the reaction CH3NC* + O* → CH2NC* + OH* on Ru(0001)
functional: r²SCAN+rVV10//rev-vdW-DF2
remark: the same calculation in rev-vdW-DF2 missed its lab check
activation energy relative to the separately adsorbed reactants: 1.40 eV

surface reaction CH$_{2}$CHCH$_{2}$O(ads) + O(ads) → CH$_{2}$CHCHO(ads) + OH(ads) on Rh(111)
functional: RPBE//rev-vdW-DF2
activation energy relative to the separately adsorbed reactants: 1.24 eV

surface reaction CH$_{3}$NCH$_{2}$(ads) + O(ads) → CH$_{3}$NCH(ads) + OH(ads) on Mo(321)
functional: r²SCAN+rVV10//rev-vdW-DF2
remark: the same calculation in rev-vdW-DF2 missed its lab check
activation energy relative to the separately adsorbed reactants: 1.43 eV

surface reaction CH$_{3}$CH$_{2}$C(O)CHCCC(ads) + O(ads) → CH$_{3}$CHC(O)CHCCC(ads) + OH(ads) on Ir(211)
functional: rev-vdW-DF2
remark: this method missed its lab check
activation energy relative to the separately adsorbed reactants: 1.58 eV